Simulation summary

crystal & symmetry & system & method & remark & formation energy [eV per atom] & expt. \\
\hline
ZnSbS & Pnma & - & LAK & doubtful: it includes the strain energy of another functional's geometry & -0.4 & - \\
orthorhombic Ca2 La1 Mn4 O8 & #38 & - & PBE+U & - & -2.5 & - \\
tetragonal ordered Na$_{0.25}$Cs$_{0.75}$Br$_{0.25}$I$_{0.25}$Cl$_{0.5}$ & #123 & - & PBEsol & - & -1.8 & - \\
trigonal ordered Al$_{0.75}$Ga$_{0.25}$As & #156 & - & PBE+rVV10L & doubtful: it includes the strain energy of another functional's geometry & -0.4 & - \\
orthorhombic Ag2 Ge1 S3 & #36 & - & PBEsol & - & -0.2 & formation enthalpy -198 kJ/mol (298 K, EMF) \\
WMoP3Sb & Cm & - & WC & doubtful: it includes the strain energy of another functional's geometry & -0.3 & - \\
cubic Cl3 K1 Pb1 & #221 & - & PBE & - & -1.4 & - \\
SnGeSiN4 & Cm & - & PBE & doubtful: it includes the strain energy of another functional's geometry & 0.0 & - \\
Hg4SeTe3 & P-4m2 & - & PBE & - & -0.2 & - \\
trigonal Cu3 O1 S5 Zn3 & #156 & - & LDA & doubtful: it includes the strain energy of another functional's geometry & -0.4 & - \\
Ge2Sc2Te5 & P-3m1 & - & LDA & - & -0.7 & - \\
tetragonal Co1 Cu2 F4 & #91 & - & PBE+U & - & -1.6 & - \\
hexagonal Al1 As3 Sc2 & #187 & - & PET-MAD-S 1.6 (machine-learned potential) & - & -1.0 & - \\
tetragonal C2 Si1 Ti1 & #115 & - & SevenNet-0 (machine-learned potential) & - & -0.2 & - \\
ordered WSe$_{0.5}$Te$_{1.5}$ & - & sheet & r2SCAN & doubtful: it includes the strain energy of another functional's geometry & -0.2 & - \\
trigonal As2 B3 Ga3 N4 & #156 & - & optB88-vdW & doubtful: it includes the strain energy of another functional's geometry & 0.1 & - \\
orthorhombic ordered PtGe$_{0.5}$Si$_{0.5}$ & #26 & - & PBE & - & -0.6 & - \\
trigonal Bi2 Ge1 Sb2 Te7 & #156 & - & LDA & - & -0.1 & - \\
monoclinic C1 Li4 O6 Ti1 & #5 & - & r2SCAN+rVV10 & - & -2.4 & - \\
tetragonal Si4 Sr1 Zn4 Zr1 & #99 & - & SevenNet-l3i5 (machine-learned potential) & doubtful: it relaxed to a cell whose proportions differ from the given one's by over 8% & -0.2 & - \\
orthorhombic Al1 In2 N4 Y1 & #40 & - & r2SCAN & - & -0.8 & - \\
rhombohedral Au4 Hf3 & #148 & - & SevenNet-0 (machine-learned potential) & - & -0.5 & - \\
YInAl2N4 & P2/m & - & PBE & doubtful: it includes the strain energy of another functional's geometry & -0.8 & - \\
trigonal I8 Sn1 Sr3 & #156 & - & MACE-MPA-0 (machine-learned potential) & doubtful: it includes the strain energy of another functional's geometry & -1.6 & - \\
tetragonal La1 Na1 O6 Zr2 & #123 & - & PBEsol & - & -3.2 & - \\
monoclinic Hf2 N4 Zr1 & #6 & - & PET-OMat-S (machine-learned potential) & - & -1.6 & - \\
rhombohedral Ge2 Pb1 Si1 & #160 & - & r2SCAN+rVV10 & doubtful: it includes the strain energy of another functional's geometry & 0.3 & - \\
SbGa5As6 & P31m & - & PBEsol & - & -0.1 & - \\
Mo2SSeTe2 & Cm & - & r2SCAN+rVV10 & doubtful: it includes the strain energy of another functional's geometry & -0.6 & - \\
trigonal C3 Ge3 Sn2 Ta4 & #156 & - & PBEsol & doubtful: it includes the strain energy of another functional's geometry & 0.5 & - \\
orthorhombic C1 Ge2 Si2 Ta1 & #44 & - & PBEsol & - & 0.3 & - \\
trigonal As2 Cl1 P1 & #156 & - & PET-OMat-S (machine-learned potential) & doubtful: it includes the strain energy of another functional's geometry & -0.1 & - \\